Simulation summary

Compound & Symmetry & System & Functional & Remark & Result & expt. \\
\hline
Zr2PdAl3 intermetallic & R-3m, No. 166 & - & optB88-vdW & - & electronic DOS in a window of about ±0.2 eV centered on the Fermi energy 1.041 states/eV per atom & - \\
sphalerite-type CdSe & - & under uniaxial strain of -2.4% in the [111] direction & DD-r2SCANH & - & calculated energy gap 1.5 eV & unstrained CdSe (sphalerite, F-43m): band gap 1.7 eV (300 K, direct) \\
AsBr5Rb2 & I4mm, No. 107 & - & r2SCAN+D4 & without LO-TO splitting & top zone-centre optical mode 282 cm^-1 & - \\
sodium nickel zinc oxide (Na2NiZnO4) & P2/m, No. 10 & under uniaxial strain of +2.4% in the [100] direction & PET-MAD-S 1.6 (machine-learned potential) & - & strain energy Es 3.225 meV atom⁻¹; tension-positive uniaxial stress 4.179 GPa & - \\
cobalt nickel germanide (CoNiGe4) & R-3m, No. 166 & at 7.5 GPa & HSE06 & - & calculated energy gap 0.0 eV & - \\
Be5CdTe6 & P31m & - & r2SCAN+D3(BJ)-ATM+SOC & doubtful & electron effective mass m* 0.38 m_0 & - \\
hafnium tantalum carbide (Hf3TaC) & Pm-3m, No. 221 & - & LDA & - & calculated energy gap 0.0 eV & - \\
MgO8P4 & P-1, No. 2 & - & r2SCAN & - & density ρ 2.666 g/cm3; average nearest-neighbour interatomic distance 1.654 Å; lattice parameter a 5.717 Å; b-axis length 5.844 Å; avg. NN distance at the P site (6 neighbors) 2.188 Å & - \\